First-principles data

WC predicts that BaTeSe2 in P4mm has a bulk modulus of 42 GPa.
DFT (PBEsol) predicts that ZnSiO3 in P-1 has a bulk modulus of 70 GPa. In the lab, ZnSiO3 (ilmenite) shows a bulk modulus of 216 GPa (K' assumed 4, static compression XRD).
DFT (PBEsol) gives Ba₃STe₂ in I4/mmm a bulk modulus of 35 GPa.
PET-OMAD-S (machine-learned potential) predicts that InGa₅Sb₆ in P31m has a bulk modulus of 47 GPa.
SevenNet-0 (machine-learned potential) gives Mg₂Cu₃As in R3̄m a bulk modulus of 95 GPa.
r2SCAN meta-GGA predicts that SbLaO₃ in R3m has a bulk modulus of 52 GPa.
PET-MAD-S 1.6 (machine-learned potential) gives W4C3 in Cmmm a bulk modulus of 354 GPa.
PET-MAD-S 1.6 (machine-learned potential) predicts that LiNaAl2S4 in I-4 has a bulk modulus of 44 GPa.